[DFT (r2SCAN)] CdTaVO6 [P-1]: theoretical band gap = 2.55 eV
[PET-OMat-S (machine-learned potential)] Sb2RuAlO6 [C2/m, #12]: volume = 12.2 Å³ per atom